Calculations on the aqueous cleavage of the Si-C bond of SiF3-CH3 (a cluster model of a low-k organosilicate) by OH⁻ (1 further explicit water, etchant at 1 mol/L, associative path) with ωB97M-V/SMD//B3LYP-D4 (remark: this method missed its lab check; with so few waters the separated reactants lie too high, so the etchant seems too reactive) yield a reactant complex (RC) electronic energy relative to infinitely separated reactants of -10.3 kJ mol⁻¹, a ΔE_elec of TS1 (Si–O formation, H transfer) vs. separated reactants of -9.5 kJ mol⁻¹, a ΔE_elec of the intermediate (adduct) vs. separated reactants of -128.2 kJ mol⁻¹, an electronic energy of the second transition state relative to the separated reactants (Si-O forms, Si-C breaks and H transfer) of 14.9 kJ/mol and a relative electronic energy of the product complex (separated reactants set to zero) of -229.4 kJ mol⁻¹.

With ωB97M-V/SMD//B3LYP-D4, we obtain for bond-breaking attack by aqueous HF, with H3PO4 present, on the Si–O bond of the low-k SiOCH model cluster Si(CH3)(OH)2–OSiH3 (3 additional explicit water molecules, 1 M preassociated etchant, associative pathway) (remark: this method missed its lab check) a reactant complex (RC) electronic energy relative to infinitely separated reactants of -38.5 kJ mol⁻¹, a ΔE_elec of TS1 (Si–F formation, H transfer) vs. separated reactants of -0.9 kJ mol⁻¹, an electronic energy of adduct IM1 with respect to the separated reactants of -18.4 kJ mol⁻¹, an electronic energy of the second saddle point (H transfer) relative to the separated-reactant asymptote of -12.1 kJ mol⁻¹, an INT2 (adduct) electronic energy relative to infinitely separated reactants of -22.8 kJ mol⁻¹ and an electronic energy of TS3 (Si-O bond cleavage) relative to the separated reactants of -20.3 kJ mol⁻¹.